We ran r²SCAN+D4 on hexagonal InGaO₃ in P6₃/mmc, no. 194 (uniaxial [112̄0] strain of -2.25%) and found that its E_strained − E_unstrained is 3.676 meV atom⁻¹ and its uniaxial stress (tension positive) is -4.624 GPa.
When GaAl2N3 in I4/mmm (at 20 GPa) is calculated with DFT-HSE06, the V/N is 8.1 Å3/atom.
When CaRu₂GeAs in I4mm, no. 107 is calculated with DFT-r2SCAN, the formation enthalpy is -0.67 eV/atom.
When ZnTe (+2.25% shear, axes [001] and [110]) is calculated with bond-order (force field), the E_strained − E_unstrained is 1.142 meV atom⁻¹ and the shear stress τ is 0.591 GPa.